Calculated properties

crystal	symmetry	case	functional	result
Li2Au2SnSb	P-4m2	wavelength: 633, thickness: 10	PBEsol	least plasma energy over polarisations 4.86 eV; ratio of the second-greatest to the greatest of the three principal plasma energies 1; reflectance at 633 nm 81 %; plasmonic quality −ε1/ε2 at 633 nm 2.44; lightness L* 87; redness a* -6
TlNi8F24	Pm-3	wavelength: 555, thickness: 200	r2SCAN	least plasma energy over polarisations 2.13 eV; ratio of the second-greatest to the greatest of the three principal plasma energies 1; width of the clear window above the lowest plasmon 0.00 eV; reflectance at 555 nm 3 %; plasmonic quality −ε1/ε2 at 555 nm 0.00; lightness L* 31
MnCd₂In₄Pb₂	#12	wavelength: 633, thickness: 10	r2SCAN	least plasma energy over polarisations 4.57 eV; ratio of the second-greatest to the greatest of the three principal plasma energies 0.95; reflectance at 633 nm 79 %; plasmonic quality −ε1/ε2 at 633 nm 1.14; lightness L* 91; redness a* 1
Y₂BiThO₄	#123	-	r2SCAN	least plasma energy over polarisations 0.08 eV; ratio of the second-greatest to the greatest of the three principal plasma energies 1; share of sunlight that a flat surface absorbs 54 %; transmittance of daylight through a film 10 nm thick 94 %; plasmonic quality −ε1/ε2 at 633 nm 0.00; reflectance at 633 nm 39 %
ZrBi₃N	#10	wavelength: 633, thickness: 10	r2SCAN	least plasma energy over polarisations 0.38 eV; ratio of the second-greatest to the greatest of the three principal plasma energies 0.96; reflectance at 633 nm 76 %; plasmonic quality −ε1/ε2 at 633 nm 0.68; lightness L* 91; redness a* -1
K5Sr2O2	P4/mmm	wavelength: 633, thickness: 10	r2SCAN	least plasma energy over polarisations 0.52 eV; ratio of the second-greatest to the greatest of the three principal plasma energies 1; reflectance at 633 nm 91 %; plasmonic quality −ε1/ε2 at 633 nm 10.00; lightness L* 94; redness a* -5
Zn3Ga9O16	P-4m2	-	r2SCAN	least plasma energy over polarisations 2.02 eV; ratio of the second-greatest to the greatest of the three principal plasma energies 1; share of sunlight that a flat surface absorbs 73 %; transmittance of daylight through a film 10 nm thick 98 %; plasmonic quality −ε1/ε2 at 633 nm 0.00; reflectance at 633 nm 2 %
Cs₂K₂O	#63	wavelength: 633, thickness: 10	r2SCAN	least plasma energy over polarisations 1.12 eV; ratio of the second-greatest to the greatest of the three principal plasma energies 0.94; width of the clear window above the lowest plasmon 0.00 eV; reflectance at 633 nm 31 %; plasmonic quality −ε1/ε2 at 633 nm 0.35; lightness L* 53
Sr4TiTa3O12	P4/mmm	wavelength: 633, thickness: 10	r2SCAN	least plasma energy over polarisations 2.60 eV; ratio of the second-greatest to the greatest of the three principal plasma energies 0.62; width of the clear window above the lowest plasmon 2.75 eV; reflectance at 633 nm 66 %; plasmonic quality −ε1/ε2 at 633 nm 2.17; lightness L* 40
ZnSc8Hf6N15	R-3m	-	r2SCAN	least plasma energy over polarisations 3.09 eV; ratio of the second-greatest to the greatest of the three principal plasma energies 1; share of sunlight that a flat surface absorbs 40 %; transmittance of daylight through a film 10 nm thick 94 %; plasmonic quality −ε1/ε2 at 633 nm 1.66; reflectance at 633 nm 57 %
CaY₂S₃	#164	-	r2SCAN	least plasma energy over polarisations 1.78 eV; ratio of the second-greatest to the greatest of the three principal plasma energies 1; share of sunlight that a flat surface absorbs 39 %; transmittance of daylight through a film 10 nm thick 74 %; plasmonic quality −ε1/ε2 at 633 nm 1.50; reflectance at 633 nm 72 %
SrZr₂N₃	#164	-	r2SCAN	least plasma energy over polarisations 3.38 eV; ratio of the second-greatest to the greatest of the three principal plasma energies 1; share of sunlight that a flat surface absorbs 54 %; transmittance of daylight through a film 10 nm thick 86 %; plasmonic quality −ε1/ε2 at 633 nm 0.00; reflectance at 633 nm 13 %
NaLi₇Cu₄Pb₂Sn₂	#111	-	r2SCAN	least plasma energy over polarisations 5.74 eV; ratio of the second-greatest to the greatest of the three principal plasma energies 1; share of sunlight that a flat surface absorbs 33 %; transmittance of daylight through a film 10 nm thick 83 %; plasmonic quality −ε1/ε2 at 633 nm 2.10; reflectance at 633 nm 69 %
CaAlZr₆N₈	#156	-	r2SCAN	least plasma energy over polarisations 0.28 eV; ratio of the second-greatest to the greatest of the three principal plasma energies 1; share of sunlight that a flat surface absorbs 23 %; transmittance of daylight through a film 10 nm thick 86 %; plasmonic quality −ε1/ε2 at 800 nm 14.66; reflectance at 800 nm 97 %
Bi2Hg4TaF12	P1	wavelength: 633, thickness: 10	r2SCAN+rVV10	least plasma energy over polarisations 0.00 eV; ratio of the second-greatest to the greatest of the three principal plasma energies 0.51; width of the clear window above the lowest plasmon 2.29 eV; reflectance at 633 nm 45 %; plasmonic quality −ε1/ε2 at 633 nm 0.16; lightness L* 72
MgZr2N3	Immm	-	r2SCAN+rVV10	least plasma energy over polarisations 4.26 eV; ratio of the second-greatest to the greatest of the three principal plasma energies 0.88; share of sunlight that a flat surface absorbs 49 %; transmittance of daylight through a film 10 nm thick 73 %; plasmonic quality −ε1/ε2 at 1064 nm 6.17; reflectance at 1064 nm 87 %
Sr₂LaO₃	#71	-	r2SCAN	least plasma energy over polarisations 4.16 eV; ratio of the second-greatest to the greatest of the three principal plasma energies 0.98; share of sunlight that a flat surface absorbs 44 %; transmittance of daylight through a film 200 nm thick 11 %; plasmonic quality −ε1/ε2 at 555 nm 0.00; reflectance at 555 nm 8 %
WReB4	Pmma	wavelength: 633, thickness: 10	r2SCAN	least plasma energy over polarisations 3.23 eV; ratio of the second-greatest to the greatest of the three principal plasma energies 0.56; reflectance at 633 nm 47 %; plasmonic quality −ε1/ε2 at 633 nm 0.00; lightness L* 74; redness a* 1
ZnSn3O6	Ia-3	-	r2SCAN	least plasma energy over polarisations 2.19 eV; ratio of the second-greatest to the greatest of the three principal plasma energies 1; share of sunlight that a flat surface absorbs 65 %; transmittance of daylight through a film 10 nm thick 81 %; plasmonic quality −ε1/ε2 at 633 nm 0.00; reflectance at 633 nm 6 %
Ag₆Mg₃Ge₄O₁₂	#12	-	r2SCAN	least plasma energy over polarisations 0.01 eV; ratio of the second-greatest to the greatest of the three principal plasma energies 1; share of sunlight that a flat surface absorbs 53 %; transmittance of daylight through a film 10 nm thick 97 %; plasmonic quality −ε1/ε2 at 633 nm 0.00; reflectance at 633 nm 55 %
1T-TiSe2	P-3m1	wavelength: 700, thickness: 10	r2SCAN+D4	least plasma energy over polarisations 0.53 eV; ratio of the second-greatest to the greatest of the three principal plasma energies 1; reflectance at 700 nm 52 %; plasmonic quality −ε1/ε2 at 700 nm 0.11; lightness L* 66; redness a* 15
Mg₄ZrN₃	#166	-	r2SCAN	least plasma energy over polarisations 1.66 eV; ratio of the second-greatest to the greatest of the three principal plasma energies 1; share of sunlight that a flat surface absorbs 54 %; transmittance of daylight through a film 10 nm thick 73 %; plasmonic quality −ε1/ε2 at 633 nm 0.00; reflectance at 633 nm 41 %
GaSn₂Ge₂	#82	wavelength: 633, thickness: 10	r2SCAN+rVV10	least plasma energy over polarisations 4.12 eV; ratio of the second-greatest to the greatest of the three principal plasma energies 0.96; reflectance at 633 nm 35 %; plasmonic quality −ε1/ε2 at 633 nm 0.00; lightness L* 64; redness a* 4
La₂Sc₃O₇	#12	-	r2SCAN	least plasma energy over polarisations 1.06 eV; ratio of the second-greatest to the greatest of the three principal plasma energies 0.55; share of sunlight that a flat surface absorbs 74 %; transmittance of daylight through a film 10 nm thick 95 %; plasmonic quality −ε1/ε2 at 633 nm 0.00; reflectance at 633 nm 4 %
Cu₈AlGe	#4	wavelength: 633, thickness: 10	r2SCAN	least plasma energy over polarisations 3.80 eV; ratio of the second-greatest to the greatest of the three principal plasma energies 0.94; reflectance at 633 nm 67 %; plasmonic quality −ε1/ε2 at 633 nm 0.42; lightness L* 86; redness a* -1
K3BaSi8	P6/mmm	-	r2SCAN	least plasma energy over polarisations 1.80 eV; ratio of the second-greatest to the greatest of the three principal plasma energies 1; share of sunlight that a flat surface absorbs 52 %; transmittance of daylight through a film 10 nm thick 80 %; plasmonic quality −ε1/ε2 at 633 nm 0.00; reflectance at 633 nm 28 %
Er7Ga2Si6	Immm	wavelength: 633, thickness: 10	r2SCAN+rVV10	least plasma energy over polarisations 1.80 eV; ratio of the second-greatest to the greatest of the three principal plasma energies 0.43; reflectance at 633 nm 43 %; plasmonic quality −ε1/ε2 at 633 nm 0.00; lightness L* 73; redness a* -2
Sr₂Y₆SbSe₇	#225	wavelength: 555, thickness: 200	PBEsol	least plasma energy over polarisations 3.30 eV; ratio of the second-greatest to the greatest of the three principal plasma energies 1; reflectance at 555 nm 17 %; plasmonic quality −ε1/ε2 at 555 nm 0.00; lightness L* 48; redness a* -1
Bi5Ga4O11	Pmc21	wavelength: 555, thickness: 200	r2SCAN	least plasma energy over polarisations 0.04 eV; ratio of the second-greatest to the greatest of the three principal plasma energies 0.99; width of the clear window above the lowest plasmon 0.02 eV; reflectance at 555 nm 21 %; plasmonic quality −ε1/ε2 at 555 nm 0.00; lightness L* 54
Pt₃S₂	#166	wavelength: 633, thickness: 10	r2SCAN	least plasma energy over polarisations 1.83 eV; ratio of the second-greatest to the greatest of the three principal plasma energies 1; reflectance at 633 nm 54 %; plasmonic quality −ε1/ε2 at 633 nm 0.47; lightness L* 79; redness a* -3
Ba₂MnTe₆	#38	wavelength: 633, thickness: 10	r2SCAN+rVV10	least plasma energy over polarisations 0.04 eV; ratio of the second-greatest to the greatest of the three principal plasma energies 0.99; reflectance at 633 nm 64 %; plasmonic quality −ε1/ε2 at 633 nm 1.43; lightness L* 76; redness a* 8
Cu₁₂MgAl₃S₁₅Cl	#160	-	r2SCAN	least plasma energy over polarisations 2.26 eV; ratio of the second-greatest to the greatest of the three principal plasma energies 0.91; share of sunlight that a flat surface absorbs 54 %; transmittance of daylight through a film 200 nm thick 11 %; plasmonic quality −ε1/ε2 at 555 nm 0.00; reflectance at 555 nm 8 %